Computed values

[DFT (PBE)] ordered W0.25Mo0.75 in Cmmm, (010) surface, 8.9 Å thin film: mean nearest-neighbor separation = 2.670 Å, z_max − z_min of the slab's atomic positions = 6.580 Å, smallest interatomic separation = 2.654 Å